P4O3S6 in #11, (0 0 1) facet
functional: r²SCAN+D4
surface energy σ: 0.09 J/m²

Ta2NbRe in Fm-3m, (331) surface
functional: r2SCAN
surface energy σ: 3.04 J/m²

MgNi2Si2 in I4/mmm, (104) surface, no spin
functional: r2SCAN
surface energy σ: 1.35 J/m²

pyrite-type NiAs2 in Pa-3, (111) surface, no spin
functional: r2SCAN
surface energy σ: 1.13 J/m²

LiCaSb in #62, (1 0 2) facet
functional: r²SCAN+rVV10
surface energy σ: 0.84 J/m²

GdZnSn in P63/mmc, (10-13) surface
functional: r2SCAN
surface energy σ: 1.15 J/m²

ordered Mg0.25Cd0.5Zn0.25Te in #82, (1 1 0) facet
functional: r²SCAN+rVV10
surface energy σ: 0.41 J/m²

BaCaCoN2 in #129, (0 0 1) facet
functional: r2SCAN
surface energy σ: 0.31 J/m²

LiMgSbO4 in #91, (0 0 1) facet
functional: r²SCAN+rVV10
remark: may be polar
surface energy σ: 1.57 J/m²

K3Cu3P2 in #166, (0001) facet
functional: r²SCAN+rVV10
remark: may be polar
surface energy σ: 0.56 J/m²

MgFeGaO4 in #91, (1 1 0) facet
functional: r²SCAN+U
surface energy σ: 1.52 J/m²

Li3BiO4 in #13, (0 1 0) facet
functional: r2SCAN
surface energy σ: 0.89 J/m²

Hg2ZnTeS2 in Cmc21, (010) surface
functional: r²SCAN+rVV10
surface energy σ: 0.33 J/m²

theta-dinickel silicide, (10-12) facet, ISPIN = 1
functional: r2SCAN
surface energy σ: 1.96 J/m²

Tl4SeI2 in #55, (1 0 0) facet
functional: r²SCAN+rVV10
surface energy σ: 0.24 J/m²

C13H7NF4 in #2, (1 0 -1) facet
functional: r²SCAN+rVV10
surface energy σ: 0.13 J/m²